Simulation summary

Task: estimate the rev-vdW-DF2 result for Cr2NiPt5 (space group I4/mmm) (remark: doubtful: it includes the strain energy of another functional's geometry).
Answer: enthalpy of formation -0.20 eV per atom

Task: estimate the DFT (PBEsol) result for Al2SbAs (space group #115) (2/2 SL).
Answer: enthalpy of formation -0.25 eV per atom

Q: What does DFT (PBEsol) give for Au2CdSnTe4 (space group #121)?
A: The enthalpy of formation is -0.11 eV per atom.

Q: What does DFT (r2SCAN) give for Ti2WRh3 (space group #123)?
A: The enthalpy of formation is -0.54 eV per atom.

Task: estimate the MACE-MPA-0 (machine-learned potential) result for TiTaIn2 (space group #123).
Answer: enthalpy of formation 0.02 eV per atom

Task: estimate the DFT (PBEsol) result for CdZn3Se4 (space group #25).
Answer: enthalpy of formation -0.63 eV per atom

Q: What does LAK give for Cd5S3Te2 (space group I-4m2) (remark: doubtful: it includes the strain energy of another functional's geometry)?
A: The enthalpy of formation is -0.77 eV per atom.

Q: What does DFT (LDA) give for WMoRu2 (space group #123)?
A: The enthalpy of formation is 0.06 eV per atom.